Crystal  Case  Theory  Remark  Binding energy of H relative to interstitial H at 4.9 Å into the amorphous In2O3, positive for bound, EF at the a-In2O3 VBM [eV]  H dissociation energy to interstitial H 4.9 Å into a-In2O3, EF at mid-gap of a-In2O3 [eV]
In-site Sn with added H close to the a-HfO2/a-In2O3 interface  3.0 Å into the a-In2O3 from interface 1  HSE06  one site in one model; includes a wider rearrangement of the stack; not checked against measurements  -0.32  -0.32